Simulation summary

We ran DFT-HSE06 on K₂O₆S₃ [No. 62] and found that its calculated least direct gap is 5.07 eV.